DFT results

We ran GGA-PBEsol on a two-dimensional (2D) nanosheet of SnGe3C4 and found that its mean in-plane Young's modulus of the sheet is 128.9 N/m.
When a two-dimensional (2D) nanosheet of Sn2Ge2P2IBr is calculated with GGA-PBEsol, the mean in-plane Young's modulus of the sheet is 63.36 N/m and the energy of mixing from SnGePI and SnGePBr as such sheets is 0.987 meV/atom.
We ran Stillinger-Weber (force field) on a sheet of W3TeSe5 and found that its mean in-plane Young's modulus of the sheet is 117.4 N/m.
We ran LDA on a two-dimensional (2D) nanosheet of AlBN2 and found that its mean in-plane Young's modulus of the sheet is 156.3 N/m.
We ran r2SCAN+D3(BJ)-ATM on a two-dimensional (2D) nanosheet of tin diselenide (SnSe2) and found that its mean in-plane Young's modulus of the sheet is 65.71 N/m.
When a two-dimensional (2D) nanosheet of TaNbS4 is calculated with GGA-PBEsol, the mean in-plane Young's modulus of the sheet is 101.4 N/m.
When a two-dimensional (2D) nanosheet of B2PN is calculated with PET-MAD-S 1.6 (machine-learned potential), the mean in-plane Young's modulus of the sheet is 187.8 N/m.
We ran GGA-PBEsol on a two-dimensional (2D) nanosheet of carbon (C) and found that its mean in-plane Young's modulus of the sheet is 239.5 N/m.
When a two-dimensional (2D) nanosheet of Ga2TeSe is calculated with CHGNet 0.3.0 (machine-learned potential), the mean in-plane Young's modulus of the sheet is 16.67 N/m.
When a sheet of Ga4Te2SeS is calculated with PET-OMAD-S (machine-learned potential), the mean in-plane Young's modulus of the sheet is 59.74 N/m.
When a two-dimensional (2D) nanosheet of indium monoselenide (InSe) is calculated with GGA-PBEsol, the mean in-plane Young's modulus of the sheet is 49.97 N/m.
We ran GGA-PBEsol on a two-dimensional (2D) nanosheet of germanium carbide (GeC) and found that its mean in-plane Young's modulus of the sheet is 144.5 N/m.